{"formula": "NiTa2O6", "sg": "P42/mnm", "case": "Mg substituting for Ni, 1 in 4", "xc": "r2SCAN", "calculated widest gap near the Fermi level [eV]": 2.461, "calculated gap between filled and empty levels [eV]": 2.461}
{"formula": "2H-CuScO₂", "case": "Si_O defect, 1 in every 16 substituted", "xc": "HSE06", "calculated widest gap near the Fermi level [eV]": 1.485, "calculated gap between filled and empty levels [eV]": 0.461, "expt.": "undoped CuScO2 (phase not stated): optical gap 3.3 eV"}
{"formula": "tetragonal perovskite lead titanate", "case": "Ta_Pb defect, 1 in every 8 substituted", "xc": "optB88-vdW", "remark": "doubtful", "net spin moment of the cell [μB]": 0.100, "largest spin moment on one atom [μB]": 0.014}
{"formula": "ZrHf₃O", "sg": "P1", "xc": "r2SCAN", "lattice constant a [Å]": 5.625, "lattice constant b [Å]": 6.055, "lattice constant c [Å]": 6.055}
{"formula": "diiron silicide (Fe₂Si)", "sg": "P4/mmm", "case": "(101) surface, 10.5 Å slab", "xc": "vdW-DF2", "net magnetic moment [μB/atom]": 0.91}
{"formula": "Sr2AuAl", "sg": "R3m", "case": "neutral Al-on-Au antisite, 52-atom cell, from the pure elements", "xc": "PBEsol", "formation energy [eV]": 1.27}
{"formula": "PdCo₂Fe₂", "sg": "I4/mmm", "xc": "EAM (force field)", "bulk modulus [GPa]": 182}
{"formula": "HfNiGe2", "sg": "Pmn21", "case": "(100) surface, 3.9 Å film", "xc": "PBEsol", "work function [eV]": 4.81}
{"formula": "RhNiCoPdO₆", "sg": "R3", "xc": "vdW-DF2", "largest spin moment on one atom [μB]": 1.345}
{"formula": "Ni₆Pd₂N", "case": "thin (111)-oriented layer, about 8 Å thick, orientation given in the ordered crystal's axes, with copper in place of the outermost nickel", "xc": "LDA", "net magnetic moment [μB/atom]": 0.00}
{"formula": "Hf2Ta2V3C7", "sg": "R3m", "xc": "MACE-MPA-0 (machine-learned potential)", "shear modulus (Hill average) [GPa]": 191.6, "Young's modulus (Hill average) [GPa]": 475.5, "elastic constant C11 [GPa]": 545.8, "elastic constant C12 [GPa]": 165.1, "elastic constant C13 [GPa]": 200.4, "elastic constant C33 [GPa]": 529.5}
{"formula": "BaMnS2O8", "sg": "R-3", "case": "neutral H interstitial, 36-atom cell", "xc": "r2SCAN+rVV10", "net spin moment of the cell [μB]": 14.07, "largest spin moment on one atom [μB]": 4.257}
{"formula": "(001)-oriented GaBiO₃ surface", "sg": "P2₁/c", "case": "7.5 Å slab", "xc": "mBEEF", "ionization energy [eV]": 6.19}
{"formula": "NiTiHfSi₂", "sg": "Pmc2₁", "xc": "r2SCAN", "mean distance from Hf to its 15 nearest neighbours [Å]": 2.929}
{"formula": "SrCaTi2O6", "sg": "Pmc21", "case": "P substituting for O (site 4 of 4), 1 in 24", "xc": "r2SCAN", "lattice constant a [Å]": 7.684, "lattice constant b [Å]": 5.633, "lattice constant c [Å]": 5.643, "mean distance from the doped site to its 2 nearest neighbours [Å]": 2.363, "change in volume per atom [%]": 5.144}
{"formula": "Sn2S3Te", "sg": "C2/m", "xc": "HSE03", "calculated band gap [eV]": 0.99}
{"formula": "Sr₂Li₄AsPH₂", "sg": "Amm2", "xc": "vdW-DF-cx", "volume [Å³/atom]": 16.8}
{"formula": "Rh₃ScSi₇", "sg": "R-3c", "case": "Al_Si defect (9-fold site), 1 in every 28 substituted", "xc": "vdW-DF3-opt1", "density of states within about 0.4 eV of the Fermi level [states/eV per atom]": 0.122}
{"formula": "ZrTiSe4", "sg": "P2/m", "case": "Ru substituting for Ti, 1 in 4", "xc": "HSE06", "density of states within about 0.4 eV of the Fermi level [states/eV per atom]": 0.219, "spin polarisation near the Fermi level [%]": -8.42, "net spin moment of the cell [μB]": 1.086, "largest spin moment on one atom [μB]": 0.890}
{"formula": "(100)-oriented Sr₅Se₄Te surface", "sg": "I4/m", "case": "14.9 Å slab", "xc": "HSE12s+SOC", "ionization energy [eV]": 4.84}
{"formula": "InScMgCa", "sg": "F-43m", "case": "Hf_Sc defect, 1 in every 8 substituted", "xc": "HSE06", "density of states within about 0.4 eV of the Fermi level [states/eV per atom]": 0.511}
{"formula": "Y4AsP2", "sg": "P21/m", "case": "neutral P-on-As antisite, 28-atom cell, from the pure elements", "xc": "PBEsol", "formation energy [eV]": -0.01}
{"formula": "RuPt", "sg": "P4/mmm", "case": "neutral Pt vacancy, 32-atom cell", "xc": "r2SCAN", "density of states within about 0.4 eV of the Fermi level [states/eV per atom]": 1.310}
{"formula": "YSc6InN8", "sg": "C2/m", "xc": "PBE0", "calculated widest gap near the Fermi level [eV]": 2.099, "calculated gap between filled and empty levels [eV]": 2.099}
{"formula": "ZnNb₄Ti₄", "sg": "I4/mmm", "case": "neutral Zn_Nb defect, relative to the pure elements, supercell of 27 atoms", "xc": "optB88-vdW", "remark": "doubtful: it includes the strain energy of another functional's geometry", "formation energy [eV]": 0.10}
{"formula": "BiTl₅Te₄", "case": "thin (110)-oriented layer, film thickness ~9 Å, plane indexed on the ordered lattice", "xc": "r2SCAN", "electron affinity [eV]": 3.53}
{"formula": "Ta", "sg": "P63/mmc", "case": "(0001) surface, 13.7 Å film", "xc": "r2SCAN", "mean distance to the nearest neighbour [Å]": 2.784, "distance between the film's outermost nuclei [Å]": 13.04, "shortest distance between two atoms [Å]": 2.668}
{"formula": "Au₂YBa", "sg": "P4/mmm", "case": "Ag_Au defect, 1 in every 16 substituted", "xc": "r2SCAN", "density of states within about 0.4 eV of the Fermi level [states/eV per atom]": 0.731}
{"formula": "tungsten dichloride dioxide (WO₂Cl₂)", "case": "S_Cl defect in a sheet, doped with 25% sulfur", "xc": "HSE06", "calculated gap between filled and empty levels [eV]": 1.315, "net spin moment of the cell [μB]": 1, "largest spin moment on one atom [μB]": 0.647}
{"formula": "Si3C4", "sg": "Imm2", "case": "B substituting for C (site 6 of 8), 6.25% B", "xc": "GFN1-xTB (tight binding)", "density of states within about 0.4 eV of the Fermi level [states/eV per atom]": 0.040}
{"formula": "Co₄Cr₃MnGe₄", "sg": "C2/m", "xc": "r2SCAN", "density of states within about 0.4 eV of the Fermi level [states/eV per atom]": 0.556, "spin polarisation near the Fermi level [%]": 20.81, "largest spin moment on one atom [μB]": 3.569, "energy of mixing from MnCoGe and CrCoGe in the P63/mmc structure [meV/atom]": 1.058}
{"formula": "(010)-oriented IrBaP surface", "sg": "Cmce", "case": "7.7 Å slab", "xc": "HSE06", "remark": "doubtful: it includes the strain energy of another functional's geometry", "surface energy [J/m2]": 1.37}